Simulation summary

crystal, symmetry, case, theory, volume [Å3/atom]
TaGe, "I41md, #109", -, HSE, 17.7
PdTiZr, "P4/nmm, #129", (001) plane strained biaxially by -1.6%, rev-vdW-DF2, 17.8